First-principles data

compound	space group	method	average volume per atom [Å³ per atom]
monoclinic Al2Ga2NAs3	C2, No. 5	DFT (PBE)	19.7